DFT results

PBEsol run on WPdSi2 (P4/mmm, No. 123) finished: elastic constant C13 = 150.6 GPa, elastic constant C33 = 312.4 GPa, elastic constant C44 = 24.25 GPa, Drude plasma energy (mean over directions) = 5.377 eV, Drude plasma energy (in the basal plane) = 6.128 eV, Drude plasma energy (along c) = 3.410 eV
PBEsol run on Cd4MgSeTe4 (R3m, No. 160) finished: elastic constant C13 = 28.76 GPa, elastic constant C33 = 67.10 GPa, elastic constant C44 = 11.65 GPa, Poisson's ratio (Hill average) = 0.352, longitudinal speed of sound in a polycrystal = 3.331 km/s, transverse speed of sound in a polycrystal = 1.590 km/s